Within HSE06 hybrid DFT, CaNiGa6 (P4/mmm) is found to have a density of states within about 0.4 eV of the Fermi level of 0.226 states/eV per atom. Within vdW-DF2, Fe2PtNi (I-4m2) is found to have a net magnetic moment of 1.6 μB per atom.